{"formula": "ordered PtS0.2Se0.8Te", "sg": "#156", "case": "ε_biax = +1% in the (0001) plane", "xc": "HSE06+D3(BJ)", "electronic DOS in a window of about ±0.4 eV centered on the Fermi energy [states/eV per atom]": 0.307}
{"formula": "Pt7Ta6", "sg": "#166", "xc": "PET-OMat-S (machine-learned potential)", "remark": "without LO-TO splitting", "highest-frequency Γ mode without LO–TO splitting [cm^-1]": 266}
{"formula": "CSiTaW", "sg": "#160", "xc": "LAK", "electronic DOS in a window of about ±0.2 eV centered on the Fermi energy [states/eV per atom]": 0.677, "average band velocity magnitude at EF [10⁵ m/s]": 4.462}
{"formula": "SmPt2Zn2", "sg": "P4/mmm", "xc": "DFT (r2SCAN)", "aggregate shear-wave velocity VS [km/s]": 1.792, "θD^el [K]": 224.1}
{"formula": "Ba3MoO6", "sg": "#12", "case": "applied [100]–[010] shear of +6.75%", "xc": "DFT (LDA)", "calculated Eg^dir [eV]": 2.263}
{"formula": "CoH5La", "sg": "#71", "case": "at 2 GPa", "xc": "DFT (PBEsol)", "V/N [Å3/atom]": 8.3}
{"formula": "CGeSi6", "sg": "#38", "case": "uniaxial strain ε = -1.5% along [001]", "xc": "optB86b-vdW", "electronic DOS in a window of about ±0.2 eV centered on the Fermi energy [states/eV per atom]": 0.100}
{"formula": "B6CaO12Pb2", "sg": "#148", "case": "ε_biax = -2.25% in the (0001) plane", "xc": "r²SCAN+rVV10", "electron band mass [m0]": 1.91}
{"formula": "MgLa3O", "sg": "Pmmm", "xc": "optB86b-vdW", "electronic DOS in a window of about ±0.2 eV centered on the Fermi energy [states/eV per atom]": 1.020}
{"formula": "CoCu4Ni3", "sg": "#99", "xc": "DFT (LDA)", "electronic DOS in a window of about ±0.2 eV centered on the Fermi energy [states/eV per atom]": 0.917, "degree of spin polarisation around EF [%]": -61.88, "maximum atom-resolved spin moment [Bohr magnetons]": 1.684}
{"formula": "CTe2", "sg": "#64", "xc": "DFT (LDA)", "calculated Eg^dir [eV]": 1.317}
{"formula": "Br4Cs2I2Ta", "sg": "#139", "xc": "vdW-DF-C09", "remark": "doubtful: it includes the strain energy of another functional's geometry", "heat of formation [eV atom⁻¹]": -1.65}
{"formula": "NbTaZr", "sg": "#156", "case": "ε_biax = -3.6% in the (0001) plane", "xc": "TM", "optical reflectivity at a wavelength of 589 nm [%]": 57.67, "n at 589 nm": 2.407, "imaginary refractive index (589 nm)": 3.338, "n at 193 nm": 0.991, "imaginary refractive index (193 nm)": 2.842}
{"formula": "ordered Na0.5Li0.5BaNb2O6", "sg": "#139", "case": "at 9 GPa", "xc": "DFT (r2SCAN)", "cell parameter a [Å]": 7.893, "unit cell dimension c [Å]": 7.892, "crystallographic density Dx [g cm⁻³]": 5.863, "mean nearest-neighbour (NN) spacing [Å]": 2.110, "relative change in volume ΔV/V0 [%]": -5.447}
{"formula": "HNaS", "sg": "#129", "xc": "rev-vdW-DF2", "optical reflectivity at a wavelength of 589 nm [%]": 10.04, "n at 589 nm": 1.928, "imaginary refractive index (589 nm)": 0.000, "n at 193 nm": 2.513, "imaginary refractive index (193 nm)": 0.938}
{"formula": "C2Mo3", "sg": "#63", "xc": "DFT (r2SCAN)", "V/N [Å3/atom]": 11.3}
{"formula": "BiNi3", "sg": "#139", "xc": "DFT (PBEsol)", "elastic tensor component C13 [GPa]": 140.9, "elastic tensor component C33 [GPa]": 193.5, "elastic tensor component C44 [GPa]": 40.33, "Poisson's ratio νH in the Hill approximation": 0.388, "vL (polycrystal) [km/s]": 4.229, "aggregate shear-wave velocity VS [km/s]": 1.812}
{"formula": "Au3Ga2Ni3", "sg": "#47", "xc": "DFT (PBEsol)", "B0 [GPa]": 179}
{"formula": "AlB4NP4", "sg": "#160", "xc": "hybrid DFT (HSE06)", "V/N [Å3/atom]": 11.8}
{"formula": "SrNb6O16", "sg": "Amm2", "xc": "DFT (PBEsol)", "directionally averaged hole effective mass (harmonic mean) [m0]": 2.570}
{"formula": "Cu4FeRu", "sg": "#47", "xc": "DFT (PBEsol)", "crystallographic density Dx [g cm⁻³]": 9.637, "mean nearest-neighbour (NN) spacing [Å]": 2.480, "cell parameter a [Å]": 2.480, "unit cell dimension b [Å]": 3.670, "unit cell dimension c [Å]": 7.784, "mean Cu-site bond distance (CN = 12) [Å]": 2.556}
{"formula": "CoCu4", "sg": "#84", "xc": "DFT (r2SCAN)", "electronic DOS in a window of about ±0.4 eV centered on the Fermi energy [states/eV per atom]": 0.458, "degree of spin polarisation around EF [%]": -39.44, "maximum atom-resolved spin moment [Bohr magnetons]": 1.783}
{"formula": "BiGe2SbTe5", "sg": "#1", "xc": "PET-MAD-S 1.6 (machine-learned potential)", "shear modulus (VRH average) [GPa]": 14.99, "polycrystalline Young's modulus (Hill) [GPa]": 36.99, "Poisson's ratio νH in the Hill approximation": 0.234, "vL (polycrystal) [km/s]": 2.630, "aggregate shear-wave velocity VS [km/s]": 1.549, "θD^el [K]": 159.5}
{"formula": "Pt2S6Zr", "sg": "#12", "case": "uniaxial strain ε = -1% along [010]", "xc": "r²SCAN+D3(BJ)", "calculated Eg^dir [eV]": 1.275}